Calculated properties

formula & symmetry & case & experimental value & method & calculated band gap [eV] \\
\hline
Bi$_{4}$Rh$_{4}$SSe$_{3}$ & R3, rhombohedral & -0.8% uniaxial strain along [11-20] & - & rSCAN & 0.4 \\
WC-type SZr & - & +2% biaxial strain in the (10-10) plane & unstrained SZr (NaCl type, Fm-3m): band gap = 0 eV (a metal, no gap) & HSE06 & 0.0 \\
K3In2GaO6 & C2/m & - & - & HSE06 & 4.0 \\
PtS$_{4}$Sn & P-3m1, trigonal & +4.5% uniaxial strain along [1-100] & - & OFR2 & 0.6 \\
Ge$_{2}$O$_{7}$Y$_{2}$ & C2/m, monoclinic & - & - & HSE06 & 5.9 \\
ClI$_{3}$Ti & P6$_{3}$mc, hexagonal & at 3 GPa & - & r2SCANh & 2.3 \\
Sc3CoPd2Ag3Zn3 & Imm2 & - & - & PBEsol & 0.0 \\
In$_{4}$NP$_{3}$ & P-4m2, tetragonal & - & - & SG4 & 0.0 \\
Cd$_{4}$MgTe$_{6}$Zn & P3m1, trigonal & - & - & N12-SX & 1.7 \\
Fe$_{5}$W$_{3}$ & P4/mmm, tetragonal & at 3 GPa & - & PBEsol+SOC & 0.0 \\
PtSSe$_{5}$Sn$_{2}$ & Cm, monoclinic & - & - & DD-RSH-CAM & 1.6 \\
Ag$_{2}$BeO$_{4}$Ti & I-42m, tetragonal & - & - & PBEsol & 1.2 \\
B3As2Sb & P3m1 & -1.5% biaxial strain in the (10-10) plane & - & GW (G0W0 from r2SCAN) & 1.2 \\
Ta2Mo & P4/nmm & - & - & HSE06 & 0.0 \\
Ca$_{2}$HfP$_{3}$SbZr & Pm, monoclinic & - & - & LAK & 0.0 \\
Ag2Al2SSe3 & C2 & +3.6% uniaxial strain along [100] & - & HSE06 & 2.4 \\